Computed values

a-SiO2 terminated by OH at an areal density of 4.1 nm⁻², band of the antisymmetric deformation of SiH3 bonded to O (2 modes per cell) at the reacting site after the step O-H* + SiH3(NiPr2) → O-SiH3* + HNiPr2, 1.5 nm² cell by rev-vdW-DF2 (remark: not checked against measurements; one small patch, and a learned potential made the glass; the product may have lower forms) => IR band intensity per simulation cell (electric field along the surface normal) 55 km/mol
ZrO2 (polar orthorhombic Pca2₁) doped with Y on 6.25% of the cation sublattice and charge-balanced by vacancies on 1.56% of O sites, (111) film at -3% biaxial strain, one quasi-random Zr30Y2O63 cell, uniform polarization reversal through the tetragonal structure by PBEsol (remark: the same calculation in r2SCAN+rVV10 missed its lab check; real films switch at far lower fields) => Ec,int from the path's maximum slope, forward direction 8.4 MV/cm, ideal coercive field from the steepest point of the switching energy profile, backward 6.8 MV/cm
isolated neutral Be–Se diatomic system, lowest electronic state found, relative to the separate atoms by scalar-relativistic Hartree-Fock (remark: not checked against measurements) => interatomic potential energy U(r) at r = 0.35 Å 816.6 eV, interatomic potential energy U(r) at r = 0.4 Å 598.4 eV, interatomic potential energy U(r) at r = 0.45 Å 438.9 eV, interatomic potential energy U(r) at r = 0.5 Å 323.2 eV, interatomic potential energy U(r) at r = 0.6 Å 182.4 eV, interatomic potential energy U(r) at r = 0.7 Å 109.8 eV
clean NiSi(010) surface (indexed in Pnma with b as the shortest axis), Cl atom (bonded to Sn) of intact adsorbed SnCl4, coverage 0.89 per nm² by r²SCAN ΔSCF on r²SCAN+rVV10 geometries (remark: not checked against measurements; the thin slab distorts; the surface is metastable, as it has a lower form; partly dissociated, with a bond stretched by over 18%; at best metastable, as a reacted form is lower) => Cl 2p3/2 XPS shift due to initial-state effects, relative to Sn-bound Cl in SnCl4 vapor, after adding the work function of the surface without adsorbate -0.90 eV
strontium-doped tetragonal Hf0.5Zr0.5O2 (space group P42/nmc) with Sr on 9.38% of its cation sites and compensating vacancies on 4.69% of its O sites, stress-free, one quasi-random Zr15Hf14Sr3O61 cell by LDA (remark: not checked against measurements; the tetragonal cell is distorted, and is tetragonal only on average; the cell is held, and may deform if free; nearer to cubic than to tetragonal) => mean high-frequency relative permittivity 5.20
Si2H6* → SiH3SiH2* + H* on Mo-precovered, Si-terminated tetragonal MoSi2(112) (19.4 Mo/nm²), 1.24 nm² cell by harmonic transition-state theory on optB88-vdW//rev-vdW-DF2 (remark: the same calculation in rev-vdW-DF2 missed its lab check on clean surfaces' barriers; an adsorbed state may be short-lived; a pose with a barely broken bond is lower; the surface itself rearranges; the layer rearranges into a lower form than its reference; only an estimate, as no saddle converged) => log10 of the reverse rate constant in s⁻¹ at 300 °C, per site at unit coverages 6.4
polar orthorhombic (Pca21) HfO2 with Zr on 75% of the cation sites, with the dopants filling adjacent cation planes in turn, normal to the polar phase's b axis, stress-free, Zr24Hf8O64 cell, lowest unconstrained path found for polarization reversal in 32 formula units by LDA (remark: not checked against measurements) => transition-state energy for polarization switching, relative to the initial polar state 42.3 meV per formula unit
reaction Rh(CH2CHCH2)3(g) → Rh(s) + 21/4 C(s) + 15/4 CH4(g) by r²SCAN+rVV10//rev-vdW-DF2 (remark: this method missed its lab check, putting depositions too far uphill) => ZPE-uncorrected reaction energy (electronic energies only) -5.40 eV, free energy of reaction, ΔGr, at 200 °C and a partial pressure of 1 bar for each gas -7.09 eV, free energy of reaction, ΔGr, at 300 °C and a partial pressure of 1 bar for each gas -7.41 eV, free energy of reaction, ΔGr, at 400 °C and a partial pressure of 1 bar for each gas -7.71 eV
β-Si3N4, point defect Y_Si, charge -1, atom: N with 2 Si at 1.65 Å and 1 Y at 2.10 Å, 2.1 Å from the defect by PBEsol ΔSCF on r²SCAN geometries (remark: such values missed their lab check) => nitrogen 1s core-electron binding energy minus its value at the same site in the defect-free lattice -2.00 eV, N 1s core-level shift with respect to the site-averaged pristine bulk value -1.90 eV
wurtzite AlN (space group No. 186), point defect B_N, charge -2, no free-carrier scattering, 1e20 defects/cm³ by PBEsol (partly with r²SCAN force constants) + T-matrix and Boltzmann transport (remark: the same calculation in r2SCAN missed its lab check on dopants that give free carriers; the defect's scattering is probably a little low; the change in the bonds probably reaches beyond the atoms calculated) => lattice thermal conductivity perpendicular to the c axis at 300 K 166 W/(m K), phonon thermal conductivity parallel to the c-axis at T = 300 K 154 W/(m K)
wurtzite AlN(0001) film sandwiched between O-terminated IrO2(100) electrodes under short-circuit conditions, 8 cation planes thick, rutile IrO2 strained to fit the film, single domain, planes counted from the interface that the polarization points away from by r²SCAN+rVV10 (remark: not checked against measurements; an electrode reconstructed; an interface reacted) => out-of-plane polar cation–anion displacement δz in cation plane 7 0.58 Å, out-of-plane polar cation–anion displacement δz in cation plane 8 0.41 Å
Al_ad on free-standing ML 2H-MoS2 by dielectric-dependent range-separated hybrid r²SCAN (remark: depends on the cell's size; such values missed their lab check) => trap level Et − Ev (+/0) 1.97 eV, trap depth Ec − Et (+/0) 0.78 eV, ε(+1/0) − E_vac -4.69 eV
reactant complex of the gas-phase insertion Si(CH3)3(N(CH3)2) + SiF2 → CH3N(CH3)Si(CH3)2SiF2CH3, singlet by PBE0-D3(BJ)//ωB97X-D3(BJ) (remark: not checked against measurements) => relative enthalpy at 298 K (vs. separated reactants) -85.6 kJ/mol
amorphous In-Zn oxide (In:Zn = 1:3), O atom (neighbours Zn at 1.90 Å (which has 4 O), Zn at 1.93 Å (4 O), In at 2.08 Å (5 O); 2.77 Å from the defect) at an O vacancy holding two H (charge 0; as two H on metals; the missing O was bonded to 1 In and 3 Zn; nearest metals Zn at 1.9 Å, Zn at 2.1 Å, Zn at 2.2 Å, In at 2.3 Å and Zn at 3.0 Å) by HSE06 on r²SCAN geometries (remark: such values missed their lab check; a learned potential made the glass) => electric quadrupole coupling constant C_Q of the O-17 nucleus 5.14 MHz, EFG asymmetry parameter η 0.57
AuCd-type MoPt, r2SCAN structure, axes b < a < c by PBEsol + Boltzmann transport with a constant mean free path (remark: the same calculation in r2SCAN missed its lab check; so anisotropic that a polycrystal's value can lie far from the mean) => ordinary Hall coefficient R0 at 295 K in a weak field parallel to a (negative for electron-like carriers) 1.65 ×10⁻¹⁰ m³/C, low-field ordinary Hall constant at 295 K for a field applied along the b direction (positive if hole-like) 1.49 ×10⁻¹⁰ m³/C, RH (ordinary, B → 0, B ∥ c, T = 295 K, negative if electron-like) 0.618 ×10⁻¹⁰ m³/C, direction-averaged ordinary low-field Hall coefficient RH at 295 K (negative for electrons) 1.25 ×10⁻¹⁰ m³/C
SiN adsorbed on RhAl(110) exposing both Al and Rh atoms by r²SCAN+rVV10//rev-vdW-DF2 (remark: the same calculation in rev-vdW-DF2 missed its lab check) => formation energy E_f with respect to gaseous NH3, SiH4 and H2 0.07 eV
amorphous InGaZnO4 generated with a cooling rate of 270 K/ps, O atom (bonded to 2 In and 1 Ga; 3.13 Å from the defect) at an O vacancy (charge 0; the missing O was bonded to 2 In and 1 Ga; nearest metals Ga at 1.7 Å, In at 2.0 Å, In at 2.5 Å, Zn at 2.9 Å and In at 3.0 Å) by HSE06 on r²SCAN geometries (remark: such values missed their lab check; a learned potential made the glass) => electric quadrupole coupling constant C_Q of the O-17 nucleus 4.61 MHz
aqueous species Al(H3SiO4)2(H2O)4⁺, octahedral, singlet, ligand bound by 2 O, protonated at O ×6; ligand, in any protonation state: silicate by B3LYP-D4/C-PCM with 12 explicit outer waters => ⟨r(Al–O_lig)⟩ 1.808 Å, mean Al–O(aqua) distance 1.974 Å, number of H-bonds donated to outer-shell waters 9, number of hydrogen bonds accepted from outer-sphere water molecules 5
bare (110)-oriented tungsten surface, C atom (in C2H5; bonded to 2 H and C, and to 3 W of the surface) of reacted ZnEt2 (split into C2H5Zn (on W) and C2H5 (on W)), coverage 0.88 per nm² by r²SCAN+rVV10 (remark: other products may be lower) => bond distance R(C–H) 1.13 Å, d_C-C 1.52 Å, closest C–W contact distance to the surface 2.26 Å, maximum bond length r_max(C–W_surf) 2.45 Å, z coordinate relative to the highest non-hydrogen atom of the slab without adsorbate 1.8 Å
wurtzite GaN with Mg on 25% of the cation sites and Zr on 25% of the cation sites, stress-free, one quasi-random Ga24Mg12Zr12N48 cell, single domain by r²SCAN+rVV10 (remark: this method missed its lab check) => piezoelectric strain constant d33 29.8 pm/V, piezoelectric strain constant d31 -10.5 pm/V, piezoelectric strain constant d15 -3.6 pm/V, clamped-film piezoelectric coefficient d33,f along c 15.72 pm/V
Si3H8(a) → SiH3SiH2SiH2(a) + H(a) on the Si-terminated (110) face of Mo3Si by rev-vdW-DF2 (remark: not checked against measurements; an adsorbate has partly split) => ΔEr (each adsorbed species calculated separately) -0.06 eV
single Pt atom adsorbed on the bare (001) surface of W2N in the tetragonal β-Mo2N structure by transition-state theory on r²SCAN+rVV10 with rev-vdW-DF2's prefactor (remark: this method missed its lab check on barriers; the slab's magnetism may be an artefact; the surface is metastable, as it has a lower form) => site-to-site jump frequency per path along the easiest direction at 25 °C 5.3e-15 s⁻¹, site-to-site jump frequency per path along the easiest direction at 100 °C 1.2e-09 s⁻¹, site-to-site jump frequency per path along the easiest direction at 250 °C 0.0016 s⁻¹, site-to-site jump frequency per path along the easiest direction at 400 °C 3.8 s⁻¹
free-standing HfO2 slab (parent phase: polar orthorhombic Pca21, orientation: (111), cation layers: 5), polar axis c, with 3 H2O taken up on each face and 1 × (H⁺ taken off on the positive face and H⁺ added on the negative face) per 45 Å² cell by LDA on r²SCAN+rVV10 geometries (remark: not checked against measurements) => surface energy per unit area (mean of both faces, relative to the crystal and free H2O at 0 K) -0.3 J m-2, ΔE vs. bulk m-phase (P21/c) and free H2O at 0 K -30.3 meV per cation, polymorph energy of the bulk from which the slab was cut, measured from the monoclinic (P21/c) bulk 48.6 meV per cation, reaction energy per cell of the bare film taking up H2O (negative when exothermic) -10.935 eV
isolated Bi adatom on an unsupported InSe monolayer by HSE06 (remark: lacks dispersion, which matters here; not checked against measurements) => binding energy of the free neutral atom to the sheet (positive if bound) 0.06 eV